DFT results

With r2SCAN+U, we obtain for KV(CO3)2 (space group P-1) a heat of formation of -2.0 eV atom⁻¹.
Calculations on BeN<sub>3</sub>PaSr (space group P2<sub>1</sub>/m) with DFT-r2SCAN yield a heat of formation of -1.5 eV atom⁻¹.
With DFT-r2SCAN, we obtain for Hf<sub>3</sub>N<sub>6</sub>ScZr<sub>2</sub> (space group C2/m) a heat of formation of -2.0 eV atom⁻¹.
With DFT-r2SCAN, we obtain for Cu<sub>9</sub>Y<sub>3</sub>Zn<sub>2</sub> (space group Immm) a heat of formation of -0.2 eV atom⁻¹.